First-principles data

| Formula | Space group | System | Functional | Remark | Result |
|---|---|---|---|---|---|
| FePtSbO$_{6}$ | #163 | 600 K | r²SCAN+U | - | lattice thermal conductivity 6.4 W m-1 K-1; lattice thermal conductivity without isotope scattering 6.4 W m-1 K-1; κ$_{ph}$ with boundary scattering for 100 nm grains 4.9 W m-1 K-1; lattice thermal diffusivity α$_{L}$ 1.8 mm²/s; C$_{V}$/V 3.45 MJ/(m³ K); heat-capacity-weighted anharmonic phonon linewidth as a percentage of frequency 1.8 |
| BaMg$_{3}$TiN$_{4}$ | #8 | 600 K | r2SCAN | - | a-axis phonon thermal conductivity κ$_{ph}$ 3.5 W m-1 K-1; phonon thermal conductivity along b 5.8 W m-1 K-1; κ$_{L}$ along c 3.4 W m-1 K-1 |
| orthorhombic YMO | - | 600 K | r²SCAN+U | - | lattice thermal conductivity 3.2 W m-1 K-1; lattice thermal conductivity without isotope scattering 3.2 W m-1 K-1; κ$_{ph}$ with boundary scattering for 100 nm grains 2.8 W m-1 K-1; lattice thermal diffusivity α$_{L}$ 0.94 mm²/s; C$_{V}$/V 3.41 MJ/(m³ K); heat-capacity-weighted anharmonic phonon linewidth as a percentage of frequency 4.1 |
| ScI$_{3}$ (scandium triiodide) | #148 | 600 K | r²SCAN+rVV10 | - | a-axis phonon thermal conductivity κ$_{ph}$ 0.81 W m-1 K-1; phonon thermal conductivity along b 0.81 W m-1 K-1; κ$_{L}$ along c 0.27 W m-1 K-1 |
| YPSe$_{2}$S$_{2}$ | #2 | 600 K | r²SCAN+rVV10 | - | a-axis phonon thermal conductivity κ$_{ph}$ 1.5 W m-1 K-1; phonon thermal conductivity along b 1.2 W m-1 K-1; κ$_{L}$ along c 0.49 W m-1 K-1 |
| AlSe | P63mc | at 300 K | r²SCAN+rVV10 | - | a-axis phonon thermal conductivity κ$_{ph}$ 35 W m-1 K-1; phonon thermal conductivity along b 35 W m-1 K-1; κ$_{L}$ along c 1.5 W m-1 K-1 |
| Li14P2O3N6 | P-3 | at 600 K | r2SCAN | - | a-axis phonon thermal conductivity κ$_{ph}$ 4.1 W m-1 K-1; phonon thermal conductivity along b 4.1 W m-1 K-1; κ$_{L}$ along c 3.6 W m-1 K-1 |
| Ba6TeSe4 | Cmcm | at 300 K | r²SCAN+rVV10 | metallic, and in good metals electrons carry most of the heat; the lattice part leaves out scattering by electrons, so may be too high | lattice thermal conductivity 1.6 W m-1 K-1; lattice thermal conductivity without isotope scattering 1.6 W m-1 K-1; κ$_{ph}$ with boundary scattering for 100 nm grains 1.2 W m-1 K-1; lattice thermal diffusivity α$_{L}$ 1.5 mm²/s; C$_{V}$/V 1.05 MJ/(m³ K); heat-capacity-weighted anharmonic phonon linewidth as a percentage of frequency 1.4 |
| Rb$_{2}$NiF$_{6}$ (rubidium hexafluoronickelate(IV)) | #225 | 300 K | r²SCAN+U | - | lattice thermal conductivity 1.4 W m-1 K-1; lattice thermal conductivity without isotope scattering 1.4 W m-1 K-1; κ$_{ph}$ with boundary scattering for 100 nm grains 1.3 W m-1 K-1; lattice thermal diffusivity α$_{L}$ 0.67 mm²/s; C$_{V}$/V 2.10 MJ/(m³ K); heat-capacity-weighted anharmonic phonon linewidth as a percentage of frequency 5.7 |
| Sr$_{6}$YSc(BO$_{3}$)$_{6}$ | #148 | 600 K | r2SCAN | - | a-axis phonon thermal conductivity κ$_{ph}$ 1.1 W m-1 K-1; phonon thermal conductivity along b 1.1 W m-1 K-1; κ$_{L}$ along c 1.2 W m-1 K-1 |
| NiFeGaO$_{4}$ | #74 | 600 K | r²SCAN+U | - | a-axis phonon thermal conductivity κ$_{ph}$ 12 W m-1 K-1; phonon thermal conductivity along b 12 W m-1 K-1; κ$_{L}$ along c 12 W m-1 K-1 |
| Ba$_{3}$Ga$_{3}$TaSi$_{2}$O$_{14}$ (barium tantalum gallium silicate) | #150 | 300 K | r2SCAN | - | lattice thermal conductivity 2.9 W m-1 K-1; lattice thermal conductivity without isotope scattering 2.9 W m-1 K-1; κ$_{ph}$ with boundary scattering for 100 nm grains 2.0 W m-1 K-1; lattice thermal diffusivity α$_{L}$ 1.4 mm²/s; C$_{V}$/V 2.14 MJ/(m³ K); heat-capacity-weighted anharmonic phonon linewidth as a percentage of frequency 2.4 |
| CuCrSnS$_{4}$ | #74 | 300 K | r2SCAN | - | lattice thermal conductivity 8.5 W m-1 K-1; lattice thermal conductivity without isotope scattering 8.6 W m-1 K-1; κ$_{ph}$ with boundary scattering for 100 nm grains 3.5 W m-1 K-1; lattice thermal diffusivity α$_{L}$ 4.3 mm²/s; C$_{V}$/V 1.97 MJ/(m³ K); heat-capacity-weighted anharmonic phonon linewidth as a percentage of frequency 1.4 |
| CoIn2O4 | Fd-3m | at 300 K | r²SCAN+U | - | lattice thermal conductivity 23 W m-1 K-1; lattice thermal conductivity without isotope scattering 23 W m-1 K-1; κ$_{ph}$ with boundary scattering for 100 nm grains 8.6 W m-1 K-1; lattice thermal diffusivity α$_{L}$ 8.8 mm²/s; C$_{V}$/V 2.60 MJ/(m³ K); heat-capacity-weighted anharmonic phonon linewidth as a percentage of frequency 1.4 |
| Ge$_{2}$SbSe$_{3}$ | #11 | 600 K | r²SCAN+rVV10 | metallic, and in good metals electrons carry most of the heat; the lattice part leaves out scattering by electrons, so may be too high | lattice thermal conductivity 0.85 W m-1 K-1; lattice thermal conductivity without isotope scattering 0.86 W m-1 K-1; κ$_{ph}$ with boundary scattering for 100 nm grains 0.75 W m-1 K-1; lattice thermal diffusivity α$_{L}$ 0.54 mm²/s; C$_{V}$/V 1.58 MJ/(m³ K); heat-capacity-weighted anharmonic phonon linewidth as a percentage of frequency 6.9 |
| Sr$_{3}$Al$_{2}$WO$_{9}$ | #164 | 600 K | r2SCAN | - | lattice thermal conductivity 4.5 W m-1 K-1; lattice thermal conductivity without isotope scattering 4.5 W m-1 K-1; κ$_{ph}$ with boundary scattering for 100 nm grains 3.9 W m-1 K-1; lattice thermal diffusivity α$_{L}$ 1.3 mm²/s; C$_{V}$/V 3.37 MJ/(m³ K); heat-capacity-weighted anharmonic phonon linewidth as a percentage of frequency 4.2 |